Computed values

Ga2NbO8Ta in P2
functional: r²SCAN
alloy formation enthalpy from the P2/c parent compounds GaTaO4 and GaNbO4: -0.142 meV atom⁻¹